First-principles data

| formula | space group | case | theory | remark | work function [eV] |
|---|---|---|---|---|---|
| MgPd5Ag4 | P4/mmm | (110) face, 4.5 Å thick film | HSE | - | 4.64 |
| PtPd5 | C2/m | (010) face, 4.1 Å thick film | optB86b-vdW | - | 4.96 |
| MgHf2C | R3m | (11-20) face, 6.5 Å thick film | r²SCAN | - | 3.26 |
| Mg3IrAu2 | P4/mmm | (110) surface, 6.6 Å film | MS0 | - | 4.27 |
| MgHfBi | - | (100)-cut slab, thickness ≈ 11 Å, indexed as {110} in the underlying tetragonal cell, Cd substituted for the outermost Mg | r²SCAN | - | 4.10 |
| Sc6Ir5Pt | Cmmm | (010) face, 13.3 Å thick film | mBEEF | - | 4.09 |
| Hf2Ti3Ge4 | P21/c | (010) face, 10.3 Å thick film | r²SCAN | - | 3.41 |
| IrNi5 | Cm | (010) face, 3.8 Å thick film | HSE | doubtful | 4.28 |
| BaZnAl3 | - | (100) film, about 13 Å thick | vdW-DF3-opt1 | - | 3.67 |
| Zr4C2TeSe | P-6m2 | (11-20) face, 3.5 Å thick film | HSE | - | 3.97 |
| ScZrSnC | P63mc | (11-20) surface, 8.3 Å film | r²SCAN+SOC | - | 3.30 |
| TaAu5 | Amm2 | (010) face, 5.6 Å thick film | GGA-PBEsol | doubtful: the cells may differ in a second way, such as a distortion that only some of them made, so their differences needn't come from the stated change | 5.10 |
| RhCoCuAl3 | Amm2 | (010) surface, 6.2 Å film | GGA-PBEsol | - | 4.81 |
| WRuB4 | P-6m2 | (11-20) face, 8.7 Å thick film | HSE | - | 4.82 |
| ScAg4 | I4/m | (110) face, 4.6 Å thick film | HSE | - | 3.95 |
| TaMn2Si | Fm-3m | (110) surface, 8.2 Å film | HSE | doubtful | 4.58 |
| Cr3C2 | Cmcm | (110) surface, 5.3 Å film | GGA-PBEsol | - | 4.41 |
| Ti3Au4 | I4/mmm | (100) face, 5.0 Å thick film | GGA-PBEsol | doubtful: the cell isn't fully relaxed | 4.10 |
| Fe2CoNi3 | Cmmm | (100) face, 3.5 Å thick film | GGA-PBEsol | - | 4.71 |
| Ba3Zn2Ge4 | C2/m | (110) face, 8.2 Å thick film | GGA-PBEsol | - | 3.04 |
| Na2PdCl6 | - | neutral Na-on-Pd antisite in a sheet, 36-atom cell | TPSS | - | 7.71 |
| FeIrB | Fdd2 | (010) face, 9.7 Å thick film | r²SCAN+rVV10 | - | 5.29 |
| Ru2CuAl3 | Cmmm | (010) face, 6.2 Å thick film | GGA-PBEsol | - | 4.81 |
| MgYCu2 | Fm-3m | (110) face, 4.6 Å thick film | MGGAC | - | 3.17 |
| CaNiCN | P4/nmm | (100) face, 10.3 Å thick film | GGA-PBEsol | - | 3.02 |
| Ni5GaSe2 | - | two-dimensional (2D) nanosheet | r²SCAN+rVV10 | - | 4.92 |
| CaAu2In2 | - | (100) film, about 9 Å thick (on the ordered crystal's own axes), with Ge for the outermost In | GGA-PBEsol | - | 3.93 |
| ZrTiN2 | P-3m1 | (10-10) face, 3.6 Å thick film | LDA | - | 3.61 |
| Ti2V2C3 | C2/m | (001) surface, 9.9 Å film | r²SCAN | - | 3.75 |
| Sc2Zn3Al | P63/mmc | (10-10) face, 4.5 Å thick film | r²SCAN | - | 3.62 |
| UFe2Si2 | I4/mmm | (100) surface, 7.8 Å film | GGA-PBEsol | doubtful | 4.40 |
| NbMo | Pm-3m | (110) face, 13.6 Å thick film | GGA-PBEsol | - | 4.59 |